First-principles data

the gas-phase reaction SbMe3 + NH3 → SbMe2(NH2) + CH4 was studied in r²SCAN-D4//PBE0-D3(BJ) (remark: not checked against measurements), where its molar enthalpy of reaction, Δ_rH_m, at 298 K equals -19.4 kJ/mol.
Within r²SCAN-D4//ωB97X-D3(BJ), the abstraction reaction SiH3N(CH3)2 + OH → SiH2N(CH3)2 + H2O in the gas phase is found to have a H(products) − H(reactants) at 298 K of -125.7 kJ/mol.
Within PBE0-D3(BJ), the gas-phase reaction AlCl2(NiPr2) → AlCl2(NHiPr) + propene (remark: not checked against measurements) is found to have a molar enthalpy of reaction, Δ_rH_m, at 298 K of 69.9 kJ/mol and a reaction entropy at a temperature of 298 K and a pressure of 1 bar of 193 J/(mol K).
the insertion channel of the gas-phase SiH2 + HfF4 reaction leading to Hf(SiH2F)F3 was studied in PW6B95-D3(BJ)//ωB97X-D3(BJ) (remark: the same calculation in ωB97M-V missed its lab check on transition metals' reaction enthalpies), where its H(products) − H(reactants) at 298 K equals -125.1 kJ/mol.
Within PW6B95-D3(BJ)//ωB97X-D3(BJ), the gas-phase protolysis Ir(acac)(CO)2 + N2H4 → Ir(NH2NH)(CO)2 + Hacac (Hacac: acetylacetone (enol), acac: acetylacetonate) (remark: the same calculation in ωB97M-V missed its lab check on transition metals' reaction enthalpies) is found to have a H(products) − H(reactants) at 298 K of 73.0 kJ/mol.
the gas-phase reaction SiH3(nBu) → SiH4 + C4H8 (C4H8: 1-butene) was studied in PBE0-D3(BJ) (remark: not checked against measurements), where its molar enthalpy of reaction, Δ_rH_m, at 298 K equals 126.0 kJ/mol and its reaction entropy at a temperature of 298 K and a pressure of 1 bar equals 139 J/(mol K).
Within ωB97M(2)//PBE0-D3(BJ), the gas-phase reaction V(NEtMe)4 + NH3 → V(NH2)(NEtMe)3 + HNEtMe (remark: not checked against measurements) is found to have a molar enthalpy of reaction, Δ_rH_m, at 298 K of 19.9 kJ/mol.
the vapor-phase conversion of BCl3 and AlI3 into BCl2I and AlClI2 by exchange of ligands was studied in r²SCAN-D4//ωB97X-D3(BJ) (remark: not checked against measurements), where its H(products) − H(reactants) at 298 K equals 16.7 kJ/mol.